DFT results

Fe2Co2Al (No. 166), (0001) slab, 8.3 Å thick film by DFT-PBEsol => density of states within about 0.2 eV of the Fermi energy 0.571 states/eV per atom, spin polarization near the Fermi level -30.76 %, maximum spin magnetic moment on a single atom 2.792 Bohr magnetons, E_MCA (positive: easy axis, negative: easy plane) 0.007 meV per atom, MAE per unit area of the film (positive for easy axis) 0.080 mJ/m², orbital moment of the most magnetic element 0.053 Bohr magnetons
La2Ni3Si2 (No. 12), (001) slab, 17.8 Å thick film by DFT (r2SCAN) => density of states within about 0.2 eV of the Fermi energy 0.679 states/eV per atom
Y7Pd2S2 (No. 44), (010) slab, 7.4 Å thick film by DFT (r2SCAN) => density of states within about 0.2 eV of the Fermi energy 1.163 states/eV per atom
RhPt8Pd2 (No. 12), (100) slab, 6.8 Å thick film by hybrid DFT (HSE06) => density of states within about 0.2 eV of the Fermi energy 0.715 states/eV per atom
Hf2TaSi2 (P4/mbm), (100) surface, 6.8 Å film by DFT (r2SCAN) => density of states within about 0.2 eV of the Fermi energy 0.766 states/eV per atom
In6Sn (No. 148) by MGGAC => density of states within about 0.2 eV of the Fermi energy 0.443 states/eV per atom
phi-AgIn2 (I4/mcm), (100) surface, 6.8 Å film by DFT-PBEsol (remark: doubtful) => density of states within about 0.2 eV of the Fermi energy 0.460 states/eV per atom
Ti4CuZn (P4/mmm) by DFT (LDA) => density of states within about 0.2 eV of the Fermi energy 0.923 states/eV per atom
MoNiCu (No. 187), (11-20) slab, 8.2 Å thick film by HISS => density of states within about 0.2 eV of the Fermi energy 0.607 states/eV per atom
Pd5Zn (P-62m), (10-10) surface, 12.3 Å film by DFT-PBEsol => density of states within about 0.2 eV of the Fermi energy 1.608 states/eV per atom
LaAlGe2 (No. 63), (001) slab, 11.8 Å thick film by hybrid DFT (HSE06) => density of states within about 0.2 eV of the Fermi energy 0.356 states/eV per atom
MnIr2Al4 (No. 166), (0001) slab, 13.4 Å thick film by DFT-PBEsol => density of states within about 0.2 eV of the Fermi energy 0.493 states/eV per atom, spin polarization near the Fermi level -43.52 %, maximum spin magnetic moment on a single atom 3.034 Bohr magnetons
CrGe2 (No. 62), (001) slab, 12.3 Å thick film by DFT-PBEsol => density of states within about 0.2 eV of the Fermi energy 0.529 states/eV per atom, spin polarization near the Fermi level -3.81 %, maximum spin magnetic moment on a single atom 2.682 Bohr magnetons
Pd2Au3Sn2 (No. 12) by r²SCAN+SOC => density of states within about 0.2 eV of the Fermi energy 0.270 states/eV per atom
ScPd6Sn2 (P-62m), (10-10) surface, 19.4 Å film by hybrid DFT (HSE06) => density of states within about 0.2 eV of the Fermi energy 0.246 states/eV per atom
TaCo4Al3 (I4/mmm), (100) surface, 8.2 Å film by hybrid DFT (HSE06) => density of states within about 0.2 eV of the Fermi energy 0.244 states/eV per atom, spin polarization near the Fermi level 5.52 %, maximum spin magnetic moment on a single atom 1.554 Bohr magnetons
IrCu, (110) thin film, ~8 Å slab cut parallel to the {110} planes of the tetragonal parent structure by BEEF-vdW => density of states within about 0.2 eV of the Fermi energy 1.130 states/eV per atom
Cr4AuGaC2 (No. 187), (11-20) slab, 7.1 Å thick film by DFT (r2SCAN) (remark: doubtful) => density of states within about 0.2 eV of the Fermi energy 0.472 states/eV per atom, spin polarization near the Fermi level 53.80 %, maximum spin magnetic moment on a single atom 2.832 Bohr magnetons
AgGa4Al3 (No. 12), (010) slab, 4.3 Å thick film by r²SCAN+SOC (remark: doubtful) => density of states within about 0.2 eV of the Fermi energy 0.375 states/eV per atom
BaRhIrSn2 (No. 119) by hybrid DFT (HSE06) => density of states within about 0.2 eV of the Fermi energy 0.255 states/eV per atom
HfZr4C4N (No. 139) by DFT-PBEsol => density of states within about 0.2 eV of the Fermi energy 0.169 states/eV per atom, arithmetic mean of the Voigt and Reuss shear moduli 184.8 GPa, VRH-averaged elastic modulus E 443.2 GPa, elastic constant C11 481.5 GPa, elastic constant C12 149.4 GPa, elastic constant C13 107.0 GPa
Co (No. 191), (0001) slab, 4.0 Å thick film by optPBE-vdW => density of states within about 0.2 eV of the Fermi energy 1.498 states/eV per atom, spin polarization near the Fermi level -74.40 %, maximum spin magnetic moment on a single atom 1.828 Bohr magnetons
Co3PdNi2 (P-6m2), (11-20) surface, 6.3 Å film by DFT-PBEsol => density of states within about 0.2 eV of the Fermi energy 1.286 states/eV per atom, spin polarization near the Fermi level -76.74 %, maximum spin magnetic moment on a single atom 1.988 Bohr magnetons
Au2Ga2Sb (No. 194), (0001) slab, 12.8 Å thick film by DFT-PBEsol => density of states within about 0.2 eV of the Fermi energy 0.339 states/eV per atom